Computed values

DFT-PBEsol gives Sr3VPO8 in R3m a mean atomic volume of 13.2 A^3/atom.